At the HSE06 ΔSCF on r²SCAN geometries level, the vacancy–Mg complex (V_Ga–Mg_Zn) in indium gallium zinc oxide (InGaZnO4) (space group P2/m) (Ga and Zn ordered in rows, charge -3, atom: O with 1 Ga at 1.86 Å, 1 Mg at 1.96 Å, 1 Zn at 1.96 Å and 1 In at 2.42 Å, 2.0 Å from the defect) (remark: such values missed their lab check) shows a core-level O 1s binding-energy shift (relative to the same site in the perfect crystal) of -1.73 eV and a core-level O 1s binding-energy shift (relative to the mean over O's sites in the perfect crystal) of -1.67 eV.